Simulation summary

Calculations on S_N-Ti_Al in wurtzite AlN (#186) (charge +1, spin 1/2, about Cs symmetry, nucleus: S with 3 Al at 2.21 Å and 1 Ti at 2.36 Å, part of the defect, 2.36 Å from the atom with the most spin) with PBEsol on HSE06 geometries (remark: the isotropic part lacks core polarization) yield an isotropic hyperfine parameter a for ³³S of -7.99 MHz and a ³³S axial hyperfine coupling constant b (where A∥ = a + 2b) of -0.62 MHz. With PBEsol on HSE06 geometries, we obtain for B_C-S_C in 4H-SiC (4H polytype, charge 0, spin 1/2, on the hexagonal site of C and the quasi-cubic site of C, about C1 symmetry, nucleus: S with 4 Si at 2.16 to 2.28 Å, part of the defect, 2.28 Å from the atom with the most spin) (remark: probably depends on the cell's size; the isotropic part lacks core polarization) an isotropic hyperfine parameter a for ³³S of 51.6 MHz and a ³³S axial hyperfine coupling constant b (where A∥ = a + 2b) of 1.51 MHz. Calculations on C_O-S_O in m-HfO₂ (charge -1, spin 1/2, on the O site with 4 Hf at a mean 2.20 Å and the O site with 3 Hf at a mean 2.08 Å, about C1 symmetry, nucleus: S with 4 Hf at 2.37 to 3.02 Å, 1 C at 2.39 Å and 1 O at 2.70 Å, part of the defect, 2.39 Å from the atom with the most spin) with HSE06 (remark: this charge is never the stable one; the isotropic part lacks core polarization) yield an isotropic hyperfine parameter a for ³³S of 56.3 MHz and a ³³S axial hyperfine coupling constant b (where A∥ = a + 2b) of 19.7 MHz.